Within rev-vdW-DF2, neutral Va_Si (site 3 of 3) in GeSi3 in #25 (under +1% of biaxial strain in the (100) plane ({110} on the underlying cubic axes), 32-atom cell) is found to have a computed E_LUMO − E_HOMO of 0.000 eV.
SnCSi6 in #111 was studied in GGA-PBEsol, where its computed E_LUMO − E_HOMO equals 0.000 eV.
N_O (site 1 of 2) in HfZrSi2O8 in #82 (1 in 16) was studied in PBE0, where its computed E_LUMO − E_HOMO equals 3.704 eV, its total magnetic moment per cell equals 1 Bohr magnetons and its maximum local spin moment equals 0.550 Bohr magnetons.
Within GGA-PBE, neutral Va_In (site 2 of 2) in Sc3In2AlN6 in #99 (48-atom cell) (remark: doubtful: the moment doesn't fit the electron count, so bands are partly filled on this k-mesh) is found to have a computed E_LUMO − E_HOMO of 0.000 eV.
N_O (site 3 of 3) in HfSn3O8 in #21 (12.5% N) was studied in LDA, where its computed E_LUMO − E_HOMO equals 0.514 eV.
Ge_Si in HfPdSi in #62 (1 in 8) was studied in GGA-PBEsol, where its computed E_LUMO − E_HOMO equals 0.000 eV.
Within GGA-PBEsol, Sn_Ga (next to 4 As) in Ga2AlNAs2 in #44 (1 in 10) is found to have a computed E_LUMO − E_HOMO of 0.000 eV.
Within GGA-PBEsol, a neutral Sc-on-Y antisite (site 1 of 2) in Y3Sc5N8 in Pmm2 (32-atom cell) is found to have a computed E_LUMO − E_HOMO of 0.000 eV.
A neutral Cu interstitial in wurtzite CdO in P63mc (36-atom cell) was studied in GGA-PBEsol, where its computed E_LUMO − E_HOMO equals 0.000 eV.
Within optB88-vdW, neutral Va_S in MoSSe in #187 (24-atom cell) is found to have a computed E_LUMO − E_HOMO of 0.045 eV.
Within GGA-PBEsol, AlIn3As4 in #215 is found to have a computed E_LUMO − E_HOMO of 0.000 eV.
Within HSE06@PBE, C_N in GeSi2N4 in #122 (1 in 16) is found to have a computed E_LUMO − E_HOMO of 2.255 eV, a total magnetic moment per cell of 1 Bohr magnetons and a maximum local spin moment of 0.227 Bohr magnetons.
Within GGA-PBE, a neutral In vacancy (next to 2 As and 2 P) in In4PAs2Sb in Amm2 (32-atom cell) is found to have a computed E_LUMO − E_HOMO of 0.000 eV.
Within GGA-PBEsol, InGaAlSb3 in #44 is found to have a computed E_LUMO − E_HOMO of 0.194 eV and a computed largest energy gap near the Fermi level of 0.216 eV.
P_S (site 2 of 2) in Li2In2SeS3 in #5 (16.7% P) was studied in HSE, where its computed E_LUMO − E_HOMO equals 1.145 eV, its total magnetic moment per cell equals 1 Bohr magnetons and its maximum local spin moment equals 0.362 Bohr magnetons.
Neutral Si_Ge (site 4 of 4) in Ge4Si in #12 (30-atom cell) was studied in GGA-PBEsol, where its computed E_LUMO − E_HOMO equals 0.118 eV.